Computed values

With r2SCAN, we obtain for Pb$_{5}$S$_{2}$SeTe$_{2}$ (I4mm, tetragonal) (+1.6% biaxial strain in the (110) plane) an out-of-plane strain normal to (110) of -0.396 %.
Calculations on PbGeTe$_{6}$ (P4/mmm, tetragonal) (+0.8% biaxial strain in the (110) plane) with r2SCAN yield an out-of-plane strain normal to (110) of -1.087 %.
Calculations on Hf$_{4}$MoSi$_{3}$ (I4/mcm, tetragonal) (-0.8% biaxial strain in the (110) plane) with r2SCAN yield an out-of-plane strain normal to (110) of 0.408 %.
With r2SCAN, we obtain for Hf$_{3}$Mn$_{2}$Pd (P4/mmm, tetragonal) (+2% biaxial strain in the (110) plane) an out-of-plane strain normal to (110) of -1.743 %.
With r2SCAN, we obtain for CoNiIn$_{12}$ (I4/mmm, tetragonal) (+1.5% biaxial strain in the (110) plane) an out-of-plane strain normal to (110) of -1.503 %.
With r2SCAN, we obtain for PbGe$_{3}$ (P-4m2, tetragonal) (-0.5% biaxial strain in the (110) plane) an out-of-plane strain normal to (110) of 0.430 %.
Calculations on Ba$_{2}$ZnF$_{6}$ (I4/mmm, tetragonal) (-3% biaxial strain in the (110) plane) with HSE06 yield an out-of-plane strain normal to (110) of 3.271 %.
With r2SCAN, we obtain for Ti$_{2}$Fe (I4/mmm, tetragonal) (+1% biaxial strain in the (110) plane) an out-of-plane strain normal to (110) of -0.993 %.
With r2SCAN, we obtain for HfZrZn$_{2}$Ga$_{4}$ (I4/mmm, tetragonal) (+1% biaxial strain in the (110) plane) an out-of-plane strain normal to (110) of -0.582 %.
With r2SCAN, we obtain for SrCaNi$_{8}$Sn$_{4}$ (I422, tetragonal) (+1.6% biaxial strain in the (110) plane) an out-of-plane strain normal to (110) of -2.077 %.
Calculations on CuO (P4$_{2}$/mmc, tetragonal) (+2.25% biaxial strain in the (110) plane) with r2SCAN yield an out-of-plane strain normal to (110) of -4.183 %.
With r2SCAN, we obtain for HfPd (P4/nmm) (+1.5% biaxial strain in the (110) plane) an out-of-plane strain normal to (110) of -1.034 %.
With r2SCAN, we obtain for D022 VAl$_{3}$ (-1% biaxial strain in the (110) plane) an out-of-plane strain normal to (110) of 0.250 %.
Calculations on ordered Co$_{3}$Al$_{0.5}$Ga$_{0.5}$ (P4/mmm, tetragonal) (+1.5% biaxial strain in the (110) plane) with PBEsol yield an out-of-plane strain normal to (110) of -1.579 %.
With r2SCAN, we obtain for TiMo$_{2}$Al$_{2}$ (P4/mbm, tetragonal) (-1.2% biaxial strain in the (110) plane) an out-of-plane strain normal to (110) of 0.723 %.
With HSE06, we obtain for zircon-type ScVO$_{4}$ (I4$_{1}$/amd, tetragonal) (+1.5% biaxial strain in the (110) plane) an out-of-plane strain normal to (110) of -1.752 %.
With HSE06, we obtain for CuAuInAlTe$_{4}$ (I-4, tetragonal) (-1.6% biaxial strain in the (110) plane) an out-of-plane strain normal to (110) of 1.299 %.
Calculations on Ni8B3C (P422) (+2.4% biaxial strain in the (110) plane) with r2SCAN yield an out-of-plane strain normal to (110) of -1.853 %.
With r2SCAN, we obtain for Pt8Sn (I4/mmm) (-0.8% biaxial strain in the (110) plane) an out-of-plane strain normal to (110) of 1.142 %.
With HSE06, we obtain for RuIn$_{3}$ (P4$_{2}$/mnm, tetragonal) (+2% biaxial strain in the (110) plane) an out-of-plane strain normal to (110) of -1.218 %.
With r2SCAN, we obtain for Zr$_{5}$WZn$_{2}$ (I4/mmm, tetragonal) (-2% biaxial strain in the (110) plane) an out-of-plane strain normal to (110) of 3.573 %.
Calculations on InSe (I4/mmm, tetragonal) (-1% biaxial strain in the (110) plane) with r2SCAN yield an out-of-plane strain normal to (110) of 0.532 %.
With r2SCAN, we obtain for HfTiCu (P4/nmm) (-0.75% biaxial strain in the (110) plane) an out-of-plane strain normal to (110) of 0.765 %.
With HSE06, we obtain for zircon (ZrSiO$_{4}$) (-1% biaxial strain in the (110) plane) an out-of-plane strain normal to (110) of 1.200 %.
Calculations on HfOSe (P4/nmm) (-2.25% biaxial strain in the (110) plane) with HSE06 yield an out-of-plane strain normal to (110) of 1.484 %.
With r2SCAN, we obtain for HfPdCu (I4mm) (-1.5% biaxial strain in the (110) plane) an out-of-plane strain normal to (110) of 0.904 %.
With r2SCAN, we obtain for YMn2Co2 (I4/mmm) (+0.5% biaxial strain in the (110) plane) (remark: doubtful) an out-of-plane strain normal to (110) of -0.363 %.
Calculations on HfTiGe (P4/nmm, tetragonal) (+3% biaxial strain in the (110) plane) with r2SCAN yield an out-of-plane strain normal to (110) of -1.658 %.
Calculations on CrN (I4/mmm, tetragonal) (+1% biaxial strain in the (110) plane) with r2SCAN yield an out-of-plane strain normal to (110) of -0.289 %.
With r2SCAN, we obtain for beta-PbO$_{2}$ (P4$_{2}$/mnm, tetragonal) (-0.5% biaxial strain in the (110) plane) an out-of-plane strain normal to (110) of 0.203 %.
Calculations on Na$_{2}$AlH$_{5}$ (P4/mmm, tetragonal) (+1.2% biaxial strain in the (110) plane) with HSE06 yield an out-of-plane strain normal to (110) of -1.177 %.